DFT results

* C atom in an interstitial position near the boundary between nitrided SiO<sub>2</sub> and 4H-SiC polar faces, 0.6 Å into the amorphous SiO2 from interface 2, the C face, (000-1), of 4H-SiC against nitrided SiO2, bonded to 2 C at charge +2, bonded to 1 C + 3 Si at charge -2: r2SCAN meta-GGA (remark: one site in one model; includes a wider rearrangement of the stack; its rebonding leaves an atom further out short of a bond; the defect moves or rebonds away from this site; not converged with the cell's size; the same calculation in HSE06 missed its lab check) thermodynamic transition level ε(+1/0) relative to the 4H-SiC valence band maximum 0.99 eV